DFT results

hybrid DFT (HSE06) run on WAl (P4/nmm), on the lattice of WSi finished: lowest Γ-point phonon frequency excluding acoustic modes (imaginary reported as negative) = 182.4 cm⁻¹
DFT (r2SCAN) run on tetragonal O₄SbY (I4₁/a) finished: lowest Γ-point phonon frequency excluding acoustic modes (imaginary reported as negative) = 96.03 cm⁻¹
DFT (LDA) run on cubic Ba₂InO₆P (Fm3̄m) finished: lowest Γ-point phonon frequency excluding acoustic modes (imaginary reported as negative) = 151.5 cm⁻¹
GAM run on Ti2Ag (I4/mmm), -2% uniaxial strain along [100] finished: lowest Γ-point phonon frequency excluding acoustic modes (imaginary reported as negative) = 128.0 cm⁻¹